According to r2SCAN + T-matrix and Boltzmann transport, tin on the carbon site in 3C-silicon carbide in No. 216 (charge +2, 2 unpaired electrons, no free-carrier scattering, 1e20 defects/cm³) (remark: this method missed its lab check on dopants that give free carriers; the defect's scattering is probably a little low; leaves out scattering by the defect's spin or reorientation; rough, as its electronic state depends on the k-points) has a mean defect scattering rate of 2 THz phonons of 3.0 ns⁻¹, a mean defect scattering rate of 3 THz phonons of 240 ns⁻¹, a mean defect scattering rate of 4 THz phonons of 330 ns⁻¹, a mean defect scattering rate of 6 THz phonons of 160 ns⁻¹, a mean defect scattering rate of 8 THz phonons of 220 ns⁻¹ and a mean defect scattering rate of 12 THz phonons of 150 ns⁻¹.
According to HSE06 (partly with r2SCAN force constants) + T-matrix and Boltzmann transport, W on Ga's site in beta-Ga2O3 in C2/m (octahedral Ga site, charge +2, 1 unpaired electron, no free-carrier scattering, 1e20 defects/cm³) (remark: the same calculation in r2SCAN missed its lab check on dopants that give free carriers; the defect's scattering is probably a little low; leaves out scattering by the defect's spin or reorientation) has a mean defect scattering rate of 1.5 THz phonons of 4.3 ns⁻¹, a mean defect scattering rate of 2 THz phonons of 35 ns⁻¹, a mean defect scattering rate of 3 THz phonons of 120 ns⁻¹, a mean defect scattering rate of 4 THz phonons of 94 ns⁻¹ and a mean defect scattering rate of 6 THz phonons of 78 ns⁻¹.
At the r2SCAN + T-matrix and Boltzmann transport level, boron on the hafnium site in monoclinic hafnium oxide in No. 14 (charge +3, B relaxed off the site, like an interstitial beside a vacancy, no free-carrier scattering, 1e20 defects/cm³) (remark: this method missed its lab check on dopants that give free carriers; the defect's scattering is probably a little low; the host's anharmonic force constants fit less well than usual) shows a mean defect scattering rate of 1.5 THz phonons of 15 ns⁻¹, a mean defect scattering rate of 2 THz phonons of 48 ns⁻¹, a mean defect scattering rate of 3 THz phonons of 130 ns⁻¹, a mean defect scattering rate of 4 THz phonons of 130 ns⁻¹, a mean defect scattering rate of 6 THz phonons of 150 ns⁻¹ and a mean defect scattering rate of 8 THz phonons of 190 ns⁻¹.
According to PBEsol (partly with r2SCAN force constants) + T-matrix and Boltzmann transport, fluorine on the tellurium site in zinc telluride (ZnTe) (charge +1, F relaxed off the site, no free-carrier scattering, 1e20 defects/cm³) (remark: the same calculation in r2SCAN missed its lab check on dopants that give free carriers; the defect's scattering is probably a little low) has a mean defect scattering rate of 0.5 THz phonons of 0.93 ns⁻¹, a mean defect scattering rate of 1 THz phonons of 33 ns⁻¹, a mean defect scattering rate of 1.5 THz phonons of 65 ns⁻¹ and a mean defect scattering rate of 2 THz phonons of 79 ns⁻¹.
At the HSE06 (partly with r2SCAN force constants) + T-matrix and Boltzmann transport level, germanium on the zinc site in zinc selenide (ZnSe) (charge +2, no free-carrier scattering, 1e20 defects/cm³) (remark: the same calculation in r2SCAN missed its lab check on dopants that give free carriers; the defect's scattering is probably a little low; the change in the bonds probably reaches beyond the atoms calculated) shows a mean defect scattering rate of 0.5 THz phonons of 0.022 ns⁻¹, a mean defect scattering rate of 1 THz phonons of 0.45 ns⁻¹, a mean defect scattering rate of 1.5 THz phonons of 7.6 ns⁻¹, a mean defect scattering rate of 2 THz phonons of 64 ns⁻¹ and a mean defect scattering rate of 3 THz phonons of 39 ns⁻¹.
According to PBEsol (partly with r2SCAN force constants) + T-matrix and Boltzmann transport, magnesium on the indium site in indium gallium zinc oxide (ZnInGaO4) in No. 160 (ordered model, charge +1, no free-carrier scattering, 1e20 defects/cm³) (remark: the same calculation in r2SCAN missed its lab check on dopants that give free carriers; the defect's scattering is probably a little low; the real, disordered material conducts heat much less well) has a mean defect scattering rate of 0.5 THz phonons of 0.083 ns⁻¹, a mean defect scattering rate of 1 THz phonons of 1.5 ns⁻¹ and a mean defect scattering rate of 1.5 THz phonons of 10 ns⁻¹.
At the r2SCAN + T-matrix and Boltzmann transport level, palladium on the magnesium site in magnesium oxide (MgO) (neutral, 2 unpaired electrons, 1e20 defects/cm³) (remark: this method missed its lab check; leaves out scattering by the defect's spin or reorientation) shows a mean defect scattering rate of 2 THz phonons of 1.4 ns⁻¹, a mean defect scattering rate of 3 THz phonons of 10 ns⁻¹, a mean defect scattering rate of 4 THz phonons of 81 ns⁻¹, a mean defect scattering rate of 6 THz phonons of 130 ns⁻¹, a mean defect scattering rate of 8 THz phonons of 49 ns⁻¹ and a mean defect scattering rate of 12 THz phonons of 110 ns⁻¹.
According to HSE06 (partly with r2SCAN force constants) + T-matrix and Boltzmann transport, the nickel interstitial in corundum (alumina) (neutral, 1e20 defects/cm³) (remark: the same calculation in r2SCAN missed its lab check) has a mean defect scattering rate of 2 THz phonons of 100 ns⁻¹, a mean defect scattering rate of 3 THz phonons of 25 ns⁻¹, a mean defect scattering rate of 4 THz phonons of 130 ns⁻¹, a mean defect scattering rate of 6 THz phonons of 140 ns⁻¹, a mean defect scattering rate of 8 THz phonons of 140 ns⁻¹ and a mean defect scattering rate of 12 THz phonons of 170 ns⁻¹.
According to PBEsol (partly with r2SCAN force constants) + T-matrix and Boltzmann transport, the arsenic interstitial in zincblende boron phosphide in No. 216 (charge +1, no free-carrier scattering, 1e20 defects/cm³) (remark: the same calculation in r2SCAN missed its lab check on dopants that give free carriers; from a small supercell, whose images affect the defect strongly) has a mean defect scattering rate of 1.5 THz phonons of 0.59 ns⁻¹, a mean defect scattering rate of 2 THz phonons of 2.7 ns⁻¹, a mean defect scattering rate of 3 THz phonons of 160 ns⁻¹, a mean defect scattering rate of 4 THz phonons of 320 ns⁻¹, a mean defect scattering rate of 6 THz phonons of 150 ns⁻¹ and a mean defect scattering rate of 8 THz phonons of 130 ns⁻¹.
At the r2SCAN + T-matrix and Boltzmann transport level, the aluminum interstitial in silicon (Si) (charge +2, 1 unpaired electron, no free-carrier scattering, 1e20 defects/cm³) (remark: this method missed its lab check on dopants that give free carriers; leaves out scattering by the defect's spin or reorientation) shows a mean defect scattering rate of 1 THz phonons of 0.034 ns⁻¹, a mean defect scattering rate of 1.5 THz phonons of 0.21 ns⁻¹, a mean defect scattering rate of 2 THz phonons of 0.91 ns⁻¹, a mean defect scattering rate of 3 THz phonons of 18 ns⁻¹, a mean defect scattering rate of 4 THz phonons of 76 ns⁻¹ and a mean defect scattering rate of 6 THz phonons of 62 ns⁻¹.
At the r2SCAN + T-matrix and Boltzmann transport level, Ni on In's site in zinc-blende InAs in F-43m (neutral, 3 unpaired electrons, 1e20 defects/cm³) (remark: this method missed its lab check; leaves out scattering by the defect's spin or reorientation; the change in the bonds probably reaches beyond the atoms calculated; the host's gap nearly or wholly closes in this functional) shows a mean defect scattering rate of 0.5 THz phonons of 0.11 ns⁻¹, a mean defect scattering rate of 1 THz phonons of 2.8 ns⁻¹, a mean defect scattering rate of 1.5 THz phonons of 26 ns⁻¹ and a mean defect scattering rate of 2 THz phonons of 64 ns⁻¹.
According to HSE06 (partly with r2SCAN force constants) + T-matrix and Boltzmann transport, lithium on the gallium site in gallium nitride (GaN) (neutral, 2 unpaired electrons, 1e20 defects/cm³) (remark: the same calculation in r2SCAN missed its lab check; leaves out scattering by the defect's spin or reorientation; the change in the bonds probably reaches beyond the atoms calculated; from a small supercell, whose images affect the defect strongly; rough, as its distortion may be an artifact of one k-point) has a mean defect scattering rate of 1 THz phonons of 0.39 ns⁻¹, a mean defect scattering rate of 1.5 THz phonons of 1.9 ns⁻¹, a mean defect scattering rate of 2 THz phonons of 5.8 ns⁻¹, a mean defect scattering rate of 3 THz phonons of 29 ns⁻¹, a mean defect scattering rate of 4 THz phonons of 91 ns⁻¹ and a mean defect scattering rate of 6 THz phonons of 78 ns⁻¹.